Calculated properties

CsRbInBr3 in Cmmm / r²SCAN+rVV10 / electrons per atom (filled shells, In 5p): 1.1 / electrons per atom (filled shells, Br 4p): 5.6 / band centre from the valence band top (filled shells, Br 4p): -3.25 eV
Rb2UO2Cl4 in C2/m / r²SCAN+rVV10 / electrons per atom (filled shells, Rb 4p): 6.0 / band centre from the valence band top (filled shells, Rb 4p): -8.47 eV / electrons per atom (filled shells, U 6d): 1.8 / band centre from the valence band top (filled shells, U 6d): -2.77 eV / electrons per atom (filled shells, U 5f): 2.7 / band centre from the valence band top (filled shells, U 5f): -1.67 eV
Li2Mn2As2H in I4/mmm / DFT-r2SCAN / electrons per atom (filled shells, H 1s): 1.4 / band centre from the Fermi level (filled shells, H 1s): -6.74 eV
Sc5AuGa4 in P4/mmm / DFT-r2SCAN / electrons per atom (filled shells, Sc 3d): 1.9 / band centre from the Fermi level (filled shells, Sc 3d): -2.18 eV / electrons per atom (filled shells, Au 5d): 9.6 / band centre from the Fermi level (filled shells, Au 5d): -5.31 eV / electrons per atom (filled shells, Ga 4s): 1.2 / band centre from the Fermi level (filled shells, Ga 4s): -6.82 eV
BaLa3Mn4O12 in Im-3m / r²SCAN+U / electrons per atom (filled shells, Ba 5p): 5.9 / band centre from the Fermi level (filled shells, Ba 5p): -12.05 eV / electrons per atom (filled shells, La 5d): 1.1 / band centre from the Fermi level (filled shells, La 5d): -4.28 eV / electrons per atom (filled shells, La 4f): 0.2 / band centre from the Fermi level (filled shells, La 4f): -3.31 eV
K3NaU2Te6 in C2/m / r²SCAN+rVV10 / electrons per atom (filled shells, K 3p): 6.0 / band centre from the Fermi level (filled shells, K 3p): -14.24 eV / electrons per atom (filled shells, U 6d): 2.4 / electrons per atom (filled shells, U 5f): 2.9 / band centre from the Fermi level (filled shells, U 5f): -0.85 eV / electrons per atom (filled shells, Te 5s): 1.7
Li3NiIn2O6 in C2/m / r²SCAN+U / electrons per atom (filled shells, O 2p): 5.1 / band centre from the valence band top (filled shells, O 2p): -2.74 eV
Sc4Mo2In3C3 in C2/c / DFT-r2SCAN / electrons per atom (filled shells, In 5p): 2.3 / band centre from the Fermi level (filled shells, In 5p): -2.61 eV / electrons per atom (filled shells, C 2p): 3.3 / band centre from the Fermi level (filled shells, C 2p): -3.52 eV
SrHfN2 in P4/nmm / DFT-r2SCAN / electrons per atom (filled shells, Hf 5d): 2.2 / band centre from the valence band top (filled shells, Hf 5d): -2.88 eV / electrons per atom (filled shells, N 2p): 4.4 / band centre from the valence band top (filled shells, N 2p): -1.91 eV
K2Hg(BrO3)2(NO3)2 in Pnnm / DFT-r2SCAN / electrons per atom (filled shells, K 3p): 6.0 / band centre from the valence band top (filled shells, K 3p): -11.11 eV / electrons per atom (filled shells, Hg 5d): 9.9 / band centre from the valence band top (filled shells, Hg 5d): -4.66 eV / electrons per atom (filled shells, N 2p): 1.8 / band centre from the valence band top (filled shells, N 2p): -7.81 eV
Hf4Ni15Sn in P4/mmm / DFT-r2SCAN / electrons per atom (filled shells, Hf 5d): 3.3 / band centre from the Fermi level (filled shells, Hf 5d): -3.55 eV / electrons per atom (filled shells, Ni 3d): 8.9 / band centre from the Fermi level (filled shells, Ni 3d): -2.30 eV / electrons per atom (filled shells, Sn 5s): 1.5 / band centre from the Fermi level (filled shells, Sn 5s): -8.86 eV
BaZnAsF in P4/nmm / DFT-r2SCAN / electrons per atom (filled shells, As 4p): 4.7 / band centre from the valence band top (filled shells, As 4p): -2.21 eV / electrons per atom (filled shells, F 2p): 5.7 / band centre from the valence band top (filled shells, F 2p): -5.60 eV